formula & system & functional & remark & net growth per cycle (GPC) of Mo at 400 °C [atoms/nm²] \\
\hline
Mo growth on Mo(110) by thermal ALD, half-cycle A: MoI4, half-cycle B: HCOOH & doses: 10 Pa for 2 s then 100 Pa for 10 s, with 5 s purges & a mean-field microkinetic model on rev-vdW-DF2 (worse than guessing on published processes) & this model missed its lab check; saturation is unsure, as dense layers rebuild the surface; no growth of Mo, with solid MoO2 favoured; that may be false, as this functional puts deposition too far uphill; the outcome rests on a by-product's vapour pressure, which is very unsure & 0.00 \\